## Si [Fd-3m], brittle cleavage on a (111) plane containing an interstitial iron layer, 1.95 Fe per nm² or 1 per 4 primitive cells of the plane, neutral cell, cut between atomic planes 2.36 Å apart
r²SCAN results
remark: on a k-mesh that may miss the band edges
calculated band gap at a rigid opening of 0.25 Å: 0.22 eV
calculated band gap at a rigid opening of 0.45 Å: 0.21 eV
calculated band gap at a rigid opening of 0.53 Å: 0.21 eV
calculated band gap at a rigid opening of 0.65 Å: 0.22 eV
calculated band gap at a rigid opening of 0.9 Å: 0.22 eV
calculated band gap at a rigid opening of 1.4 Å: 0.26 eV